gaseous CH3CO, name: acetyl radical by r²SCAN-D4//ωB97X-D3(BJ) (remark: this method's mean absolute error is over its lab check's limit) => AEA 0.27 eV
gaseous WOCl3(SMe2), name: trichloro(dimethyl sulfide)oxotungsten by ωB97M-V//ωB97X-D3(BJ) (remark: not checked against measurements) => AEA 1.97 eV
gaseous Ta(NEtMe)2, name: bis(ethylmethylamido)tantalum by B2GP-PLYP-D3(BJ)//ωB97X-D3(BJ) (remark: not checked against measurements; a ground state's spin is unsure; spin-contaminated) => AEA -0.11 eV, vertical photodetachment energy of the anion 0.17 eV
gaseous HSCH2CH2SH, name: 1,2-ethanedithiol by ωB97M-V//ωB97X-D3(BJ) (remark: not checked against measurements; the ion is at best metastable) => EA_ad (anion is a loosely bound fragment complex) -0.29 eV, E(neutral) − E(anion) at the optimised anion geometry (weakly bound fragments) 2.94 eV
gaseous CF3CH2, name: 2,2,2-trifluoroethyl radical by PBE0-D3(BJ)//ωB97X-D3(BJ) (remark: this method's mean absolute error is over its lab check's limit) => AEA 1.31 eV
gaseous MnCpF, name: (cyclopentadienyl)fluoromanganese by r²SCAN-D4//ωB97X-D3(BJ) (remark: not checked against measurements; a ground state's spin is unsure; the ion may have a lower form) => AEA 0.33 eV, vertical photodetachment energy of the anion 1.45 eV
gaseous AlCl2(dmae), name: dichloro(2-dimethylaminoethoxo)aluminium by r²SCAN-D4//ωB97X-D3(BJ) (remark: not checked against measurements; the ion is at best metastable; a dipole-bound anion wouldn't show in this basis) => AEA -0.26 eV
gaseous AsBr2, name: arsenic dibromide by PBE0-D3(BJ)//ωB97X-D3(BJ) (remark: not checked against measurements; a ground state's spin is unsure) => AEA 1.79 eV, vertical photodetachment energy of the anion 1.91 eV
gaseous HfPh(OMe)3, name: trimethoxo(phenyl)hafnium by r²SCAN-D4//ωB97X-D3(BJ) (remark: not checked against measurements; the ion is at best metastable) => AEA -0.28 eV, vertical photodetachment energy of the anion 0.85 eV
gaseous Mn(CO)3, name: tricarbonylmanganese by PBE0-D3(BJ)//ωB97X-D3(BJ) (remark: not checked against measurements; a ground state's spin is unsure) => AEA 1.35 eV
gaseous RhCp(CO)(PMe3), name: carbonyl(cyclopentadienyl)(trimethylphosphine)rhodium by r²SCAN-D4//ωB97X-D3(BJ) (remark: not checked against measurements; the ion is at best metastable; a dipole-bound anion wouldn't show in this basis) => AEA 0.05 eV
gaseous BCl2Br, name: bromodichloroborane by PBE0-D3(BJ)//ωB97X-D3(BJ) (remark: not checked against measurements) => AEA 0.72 eV, vertical photodetachment energy of the anion 1.90 eV
gaseous BCl(NH3), name: amminechloroboron by r²SCAN-D4//ωB97X-D3(BJ) (remark: not checked against measurements; the ion is at best metastable; a dipole-bound anion wouldn't show in this basis) => EA_ad (anion is a loosely bound fragment complex) 0.11 eV
gaseous ZnH(NEtMe), name: (ethylmethylamido)hydridozinc by PBE0-D3(BJ)//ωB97X-D3(BJ) (remark: not checked against measurements; the ion is at best metastable) => AEA -0.21 eV, vertical photodetachment energy of the anion 0.61 eV
gaseous TiClBr, name: bromochlorotitanium by r²SCAN-D4//ωB97X-D3(BJ) (remark: not checked against measurements; a ground state's spin is unsure; the ion may have a lower form) => AEA 1.45 eV, vertical photodetachment energy of the anion 1.69 eV
gaseous GaH(NH2)2, name: diamidohydridogallium by CCSD(T)//ωB97X-D3(BJ) (remark: not checked against measurements; the ion is at best metastable) => AEA -0.33 eV, vertical photodetachment energy of the anion 0.50 eV
gaseous HfF, name: hafnium monofluoride by CCSD(T)//ωB97X-D3(BJ) (remark: not checked against measurements; more diffuse functions might bind the anion more; the ion is at best metastable) => AEA 0.11 eV
gaseous MoF2, name: molybdenum difluoride by ωB97M-V//ωB97X-D3(BJ) (remark: not checked against measurements; a ground state's spin is unsure) => AEA 1.29 eV, vertical photodetachment energy of the anion 1.89 eV
gaseous AlMe2(CH2Ph), name: (benzyl)dimethylaluminium by B2GP-PLYP-D3(BJ)//ωB97X-D3(BJ) (remark: not checked against measurements) => AEA 0.18 eV, vertical photodetachment energy of the anion 0.90 eV
gaseous CH2FCN, name: fluoroacetonitrile by r²SCAN-D4//ωB97X-D3(BJ) (remark: not checked against measurements) => adiabatic EA (large bond elongation in the anion) 0.40 eV, VDE of the anion (substantial bond elongation) 2.88 eV
gaseous TaF4(PMe3), name: tetrafluoro(trimethylphosphine)tantalum by ωB97M-V//ωB97X-D3(BJ) (remark: not checked against measurements) => EA_ad (anion is a loosely bound fragment complex) 1.24 eV
gaseous Ta(NtBu)H2, name: (tert-butylimido)dihydridotantalum by ωB97M-V//ωB97X-D3(BJ) (remark: not checked against measurements; a ground state's spin is unsure) => AEA 0.88 eV, vertical photodetachment energy of the anion 1.16 eV
gaseous ZnEt(OSiMe3), name: ethyl(trimethylsiloxo)zinc by r²SCAN-D4//ωB97X-D3(BJ) (remark: not checked against measurements; the ion is at best metastable) => AEA 0.08 eV, vertical photodetachment energy of the anion 1.16 eV
gaseous C6H6 (SMILES CC1=CC=C[C]1) by ωB97M-V//ωB97X-D3(BJ) (remark: not checked against measurements) => AEA 1.62 eV
gaseous c-C3F6, name: hexafluorocyclopropane by PBE0-D3(BJ)//ωB97X-D3(BJ) (remark: this method's mean absolute error is over its lab check's limit) => AEA 0.33 eV
gaseous HfCp2H, name: bis(cyclopentadienyl)hydridohafnium by PBE0-D3(BJ)//ωB97X-D3(BJ) (remark: not checked against measurements; a ground state's spin is unsure; more diffuse functions might bind the anion more) => AEA 0.25 eV, vertical photodetachment energy of the anion 0.30 eV
gaseous RuCp(dmpd), name: (cyclopentadienyl)(2,4-dimethylpentadienyl)ruthenium by r²SCAN-D4//ωB97X-D3(BJ) (remark: not checked against measurements; the ion is at best metastable) => AEA with rearrangement upon electron attachment -0.37 eV, vertical detachment energy of the rearranged anion 1.24 eV
gaseous Ni(CO)3(PF3), name: tricarbonyl(trifluorophosphine)nickel by B2GP-PLYP-D3(BJ)//ωB97X-D3(BJ) (remark: not checked against measurements) => AEA 0.03 eV, vertical photodetachment energy of the anion 2.63 eV
gaseous Fe(C4H6)(CO)3, name: (butadiene)tricarbonyliron by ωB97M-V//ωB97X-D3(BJ) (remark: not checked against measurements; the double hybrid and the other functionals disagree) => AEA with rearrangement upon electron attachment 0.66 eV, vertical detachment energy of the rearranged anion 2.46 eV
gaseous Rh(PMe3), name: (trimethylphosphine)rhodium by r²SCAN-D4//ωB97X-D3(BJ) (remark: not checked against measurements; more diffuse functions might bind the anion more; the ion is at best metastable) => AEA 0.47 eV, vertical photodetachment energy of the anion 0.54 eV
gaseous Si(nBu)F2, name: butyldifluorosilicon by r²SCAN-D4//ωB97X-D3(BJ) (remark: this method's mean absolute error is over its lab check's limit) => AEA 1.42 eV
gaseous CH2CHCH2CH2CH2 by ωB97M-V//ωB97X-D3(BJ) (remark: not checked against measurements) => AEA 0.10 eV